Calculated properties

| Compound | Symmetry | Case | Method | Result | measured |
|---|---|---|---|---|---|
| GeS2 | I-42d, No. 122 | missing S atom | r²SCAN with HSE06 band edges | zero phonon line (hole capture at charge -1) 2.28 eV; relaxation energy (hole capture at charge -1) 0.59 eV; mean phonon energy (hole capture at charge -1) 27 meV; lower bound on the Huang Rhys factor (hole capture at charge -1) 22.3; classical barrier to nonradiative capture (hole capture at charge -1) 1.20 eV; emission peak if radiative (hole capture at charge -1) 1.69 eV | - |
| PbZr0.75Hf0.25O3 | Pbam | random alloy | r2SCAN | mean nearest neighbour distances (Zr–O) 2.11 Å; mean nearest neighbour distances (Hf–O) 2.10 Å | - |
| ceria (CeO2) | - | (1 1 0) face, outermost layer CeO2, subsurface CeO2, from the bulk band edges | r2SCAN | electron affinity 3.24 eV | CeO2 (Fm-3m): electron affinity 4 eV (from conduction band minimum versus vacuum) |
| V3B4 | Immm, No. 71 | neutral missing B atom, 4i site at (0, 0, 0.43), B-rich conditions | r2SCAN | unrelaxed formation energy 1.90 eV; change of net moment 0.0 μB | - |
| La3Ir0.25Sb0.75O7 | Cmcm | random alloy | r2SCAN | volume 14.9 Å³ per atom | - |
| Cd5OS4 | I-4m2, No. 119 | N replacing O | r²SCAN with HSE06 band edges | zero phonon line (hole capture at charge -1) 1.58 eV; relaxation energy (hole capture at charge -1) 0.45 eV; mean phonon energy (hole capture at charge -1) 25 meV; lower bound on the Huang Rhys factor (hole capture at charge -1) 17.9; classical barrier to nonradiative capture (hole capture at charge -1) 0.72 eV; emission peak if radiative (hole capture at charge -1) 1.14 eV | - |
| CaZn2Al2 | I4/mmm | (112) surface, ending in Zn over CaAl2 | r2SCAN | surface energy 1.02 J/m² | - |
| PaHCl2 | R3m, No. 160 | - | r²SCAN+rVV10 | magnetisation 0.28 T; spin polarisation at Fermi level 100 % | - |